Calculations on Nb9Ta2 (No. 12) with vdW-DF2 yield an electronic density of states near the Fermi level (within about 0.4 eV) of 1.429 states/eV per atom.
Calculations on AgPt3La2Ge4 (No. 21) with r²SCAN+SOC yield an electronic density of states near the Fermi level (within about 0.4 eV) of 0.431 states/eV per atom.
With r²SCAN-L, we obtain for a sheet of W2S3Te (C2/m) (2 layers) an E_vac − E_CBM of 3.34 eV.
With PET-MAD-S 1.6+D3(BJ) (machine-learned potential), we obtain for MgCuP (P63mc) (remark: without LO-TO splitting) an ω_max(Γ) of 335 1/cm.
Calculations on Sr2SnPbH12 (R-3) with LDA yield an electronic density of states near the Fermi level (within about 0.4 eV) of 0.095 states/eV per atom, a G_Hill of 20.85 GPa, a Young's modulus (Voigt–Reuss–Hill average) of 51.52 GPa, a stiffness matrix element C11 of 60.86 GPa, a stiffness matrix element C12 of -1.12 GPa and a stiffness matrix element C13 of 17.12 GPa.
With r²SCAN+rVV10, we obtain for neutral Sr on the Al site (Sr_Al) in Al2SrS4 (No. 66) (28-atom simulation cell) (remark: doubtful) a net spin magnetisation per cell of 0.500 Bohr magnetons and a maximum local spin moment of 0.170 Bohr magnetons.
With HSE06, we obtain for Ru2CaBa3O8Cl (No. 1) (well-separated dopants) (remark: doubtful: it includes the strain energy of another functional's geometry) a defect pairing energy (negative when pairing is favourable) of -5.839 eV.
With HISS, we obtain for a (100) film of MgBiS2Br (about 13 Å thick (on the ordered crystal's own axes), with La for the outermost Bi) an E_vac − E_CBM of 1.92 eV.
Calculations on a (100)-oriented NiVLaP2 surface (No. 119) (film 5.7 angstroms in thickness) with r²SCAN+rVV10 yield an electronic density of states near the Fermi level (within about 0.2 eV) of 0.503 states/eV per atom, a spin polarization ratio near the Fermi energy of 25.07 % and a maximum local spin moment of 1.974 Bohr magnetons.
Calculations on a (100)-oriented Ni5V surface (No. 65) (film 7.0 angstroms in thickness) with OFR2 yield an electronic density of states near the Fermi level (within about 0.2 eV) of 1.160 states/eV per atom.
With LDA, we obtain for a (111)-oriented L12 ZnCu3 surface (film 4.2 angstroms in thickness) (remark: doubtful: it includes the strain energy of another functional's geometry) a γ_surf of 1.59 J/m^2.
With PET-MAD-S 1.6 (machine-learned potential), we obtain for neutral interstitial H (H_i) in NbHf4N4 (No. 87) (36-atom supercell, elemental reference states) a ΔEf of -0.25 eV.